Computed values

hexagonal La2O3 (space group P-3m1), point defect Co_La, charge -2, spin 1, about C1 symmetry, nucleus: La with 7 O at 2.36 to 2.80 Å, 4.02 Å from the atom with the most spin, mean of 2 alike; HSE06 hybrid DFT (remark: hardly checked against measurements for such a metal; the isotropic part lacks core polarization); smallest-magnitude principal value of the ¹³⁹La hyperfine tensor: 2.88 MHz; lanthanum-139 principal hyperfine constant A_2 (second largest in magnitude): 3.05 MHz; eigenvalue of the ¹³⁹La hyperfine interaction tensor with the largest absolute value: 4.24 MHz